First-principles data

Q: What does r2SCAN give for the MnFe2Ni(100) surface (I4/mmm) (film thickness 6.9 Å) (remark: doubtful: it includes the strain energy of another functional's geometry)?
A: The specific surface energy is 2.01 J/m^2.

Q: What does PBEsol give for the Mg2Nb2O7(110) surface (C2/m) (film thickness 5.2 Å)?
A: The specific surface energy is 0.82 J/m^2.

Q: What does HSE06 give for the Ba6Au2Al(100) surface (Fmmm) (film thickness 5.7 Å) (remark: doubtful: it includes the strain energy of another functional's geometry)?
A: The specific surface energy is 0.35 J/m^2.

Q: What does HSE03 give for the SrAl(11-20) surface (R-3m) (film thickness 6.7 Å) (remark: doubtful: it includes the strain energy of another functional's geometry)?
A: The specific surface energy is 0.68 J/m^2.

Q: What does PBEsol give for the Cs2GeSeTe(010) surface (P21/m) (film thickness 6.6 Å)?
A: The specific surface energy is 0.17 J/m^2.

Task: estimate the PBEsol result for the Zr2TaGe6(001) surface (C222) (film thickness 20.8 Å).
Answer: specific surface energy 1.68 J/m^2

Q: What does PBEsol give for the CaSnS2(100) surface (P4/nmm) (film thickness 8.1 Å)?
A: The specific surface energy is 0.48 J/m^2.

Task: estimate the SevenNet-0 (machine-learned potential) result for the YIrO4(001) surface (P21/c) (film thickness 3.6 Å).
Answer: specific surface energy 0.86 J/m^2

Q: What does SevenNet-0 (machine-learned potential) give for the Y5Ir4Ni(110) surface (P4/mmm) (film thickness 9.4 Å)?
A: The specific surface energy is 1.04 J/m^2.

Task: estimate the r²SCAN+SOC result for the YHfN2(11-20) surface (R-3m) (film thickness 9.8 Å).
Answer: specific surface energy 2.63 J/m^2

Task: estimate the r²SCAN+SOC result for the RhBi4(110) surface (P4/nbm) (film thickness 19.9 Å) (remark: doubtful: it includes the strain energy of another functional's geometry).
Answer: specific surface energy 0.39 J/m^2

Q: What does PBEsol give for the Y4Ga2N(001) surface (I4/mmm) (film thickness 22.3 Å)?
A: The specific surface energy is 0.77 J/m^2.

Q: What does LDA (VWN) give for the WCo3Al2(110) surface (P4/mmm) (film thickness 7.7 Å) (remark: doubtful: it includes the strain energy of another functional's geometry)?
A: The specific surface energy is 2.96 J/m^2.

Task: estimate the GAM result for the (11-20) surface of Ge3Si2C (P3m1) (5.5 Å film) (remark: doubtful: it includes the strain energy of another functional's geometry).
Answer: specific surface energy 0.07 J/m^2

Task: estimate the HSE06 result for the Sr6SiSn2(10-10) surface (P-62m) (film thickness 14.9 Å) (remark: doubtful: it includes the strain energy of another functional's geometry).
Answer: specific surface energy 0.60 J/m^2

Task: estimate the r²SCAN+SOC result for the Hf2PtGa2(100) surface (C2/m) (film thickness 9.0 Å) (remark: doubtful: it includes the strain energy of another functional's geometry).
Answer: specific surface energy 1.98 J/m^2